MgSnZn4O6 in P3m1 was studied in MACE-MPA-0 (machine-learned potential), where its elastic constant C11 equals 153.3 GPa, its elastic constant C12 equals 82.80 GPa, its elastic constant C13 equals 62.85 GPa, its elastic constant C33 equals 161.9 GPa and its elastic constant C44 equals -53.90 GPa. Within SevenNet-0 (machine-learned potential), NaZnHCl2 in Pmmm is found to have a formation enthalpy of -0.96 eV atom⁻¹. WReSe4 in P-6m2 (at 1 GPa) was studied in rVV10, where its volume equals 20.9 Å^3/atom. Within DFT-LDA, K2TaNbO6 in Fm-3m (under an applied pressure of 2.5 GPa) is found to have an a of 7.889 Å, a D_calc of 6.062 g/cm³, a ⟨dNN⟩ of 2.134 Å, a distance from niobium to the closest atom in its first coordination shell of 1.970 Å, a distance from Nb to its farthest first-shell neighbor of 1.970 Å and a relative volume change of -1.148 %.